Computed values

1. Y4AsP2S (space group P2/m, monoclinic): DFT-r2SCAN ωp 3.99 eV, Fermi velocity vF (rms) 8.29 ×10⁵ m/s, ρλ 25.7 ×10⁻¹⁶ Ω m², ħω_p,min 3.94 eV, highest plasma frequency ωp in any direction 4.03 eV, product of bulk resistivity and mean free path (ρ0λ) along the optimal axis 25.3 ×10⁻¹⁶ Ω m²
2. SrIrCu2 (space group R-3m, rhombohedral): DFT-r2SCAN L* 76, a* -1, b* coordinate in CIELAB colour space -3, CIELAB chroma C* 3
3. UPSe (space group P4/nmm, tetragonal): DFT-r2SCAN real part of the relative permittivity at 633 nm 2.7, absorptive part ε2 of the complex permittivity for 633 nm light 6.3
4. NaNpO(PO4) (space group C2/c, monoclinic): DFT-r2SCAN magnetization M 0.38 μB/atom
5. Ca2Mg3Ga (space group Cm, monoclinic): DFT-r2SCAN real part of the relative permittivity at 633 nm -13, absorptive part ε2 of the complex permittivity for 633 nm light 12
6. TaCuZnGa (space group Pmmm, orthorhombic): DFT-r2SCAN mean ε2 over 800–2500 nm (interband only, no Drude term) 19
7. copper bismuth oxide (Bi2CuO4) (space group I4cm, tetragonal): r2SCAN+U shortest Cu–O bond length 1.93 Å, shortest Bi–O bond length 2.20 Å
8. Sc2ZrRu3 (space group P-3m1, trigonal): DFT-r2SCAN mean ε2 over 800–2500 nm (interband only, no Drude term) 10
9. Sr2MnAs2 (space group Cmc2_1, orthorhombic): r2SCAN+rVV10 heat of formation -1.16 eV atom⁻¹
10. yttrium oxide (Y2O3) (space group R-3c, rhombohedral): DFT-r2SCAN elastic tensor component C11 271 GPa, elastic tensor component C12 135 GPa, elastic tensor component C13 94.7 GPa, elastic tensor component C33 182 GPa, elastic tensor component C44 68.0 GPa, elastic tensor component C14 8.6 GPa
11. CaPd2Al (space group P6_3/mmc, hexagonal): DFT-r2SCAN L* 79, a* 9, b* coordinate in CIELAB colour space 12, CIELAB chroma C* 15
12. Ca2Ni4GeSi3 (space group P-4m2): DFT-r2SCAN resistivity × MFP, worst axis 26.8 ×10⁻¹⁶ Ω m²
13. Rb2Pb2Si2O7 (space group P-3m1): DFT-r2SCAN mean atoms-in-molecules (AIM) charge on Rb 0.87 e, mean atoms-in-molecules (AIM) charge on Pb 1.27 e, mean atoms-in-molecules (AIM) charge on Si 3.31 e, mean atoms-in-molecules (AIM) charge on O -1.56 e
14. Ta2NiP (space group Amm2): DFT-r2SCAN unscreened intraband plasma energy 3.66 eV, minimum unscreened plasma energy over polarizations 3.20 eV, lowest bulk plasmon energy 21.46 eV, solar absorptance at zero transmittance 45 %, luminous transmittance of a 10 nm thick film 19 %, spectral width of the hyperbolic regime 0.00 eV
15. Cs2Hg2PdCl8 (space group C2/m, monoclinic): r2SCAN+rVV10 effective electron mass in the b direction 0.99 m₀, effective mass of conduction electrons along a direction inclined 4° to the reciprocal lattice vector a* 27 m₀
16. AgBi3O6 (space group Cmc2_1, orthorhombic): DFT-r2SCAN principal component of the electric field gradient at the silver site 5.79 ×10²¹ V/m², η of the EFG at Ag 0.13
17. La2YSb3 (space group Immm, orthorhombic): r2SCAN+rVV10 density of states at the Fermi level 0.094 per eV per atom
18. Ti2VIr (space group P4_2/mmc, tetragonal): DFT-r2SCAN average on-site plus induced spin moment μs per Ti 0.35 μB
19. Nb2Ni9Au (space group P4/mmm): DFT-r2SCAN mean atoms-in-molecules (AIM) charge on Nb 1.28 e, mean atoms-in-molecules (AIM) charge on Ni -0.22 e, mean atoms-in-molecules (AIM) charge on Au -0.56 e
20. TaNbCrMn (space group P4mm, tetragonal): DFT-r2SCAN number of 5d electrons per tantalum atom in filled states 4.0, EF-referenced center of mass of the occupied Ta 5d partial DOS -2.43 eV, number of 4d electrons per niobium atom in filled states 4.3, EF-referenced center of mass of the occupied Nb 4d partial DOS -2.37 eV, number of 3d electrons per chromium atom in filled states 5.2, EF-referenced center of mass of the occupied Cr 3d partial DOS -1.60 eV
21. SrTiSiO5 (space group C2/c, monoclinic): DFT-r2SCAN elastic tensor component C44 23.7 GPa, elastic tensor component C55 97.6 GPa, elastic tensor component C66 69.6 GPa, elastic tensor component C15 52.1 GPa, elastic tensor component C25 7.8 GPa, elastic tensor component C35 -23.6 GPa
22. Hg11Ga4As4Br16 (space group C2/m): r2SCAN+rVV10 number of 5d electrons per mercury atom in filled states 9.9, occupied Hg 5d band centre relative to the VBM -6.15 eV, number of 4s electrons per gallium atom in filled states 1.0, occupied Ga 4s band centre relative to the VBM -7.95 eV, number of 4p electrons per gallium atom in filled states 1.7, number of 4s electrons per arsenic atom in filled states 1.8
23. KTi2Br6 (space group C2/m, monoclinic): r2SCAN+U+rVV10 distance to the convex hull 20 meV/atom, density 3.59 g/cm³
24. Hf2V2Rh (space group I4/mmm, tetragonal): DFT-r2SCAN DOS at EF with SOC 0.76 per eV per atom, cohesive energy Ec including the spin-orbit interaction 5.71 eV atom⁻¹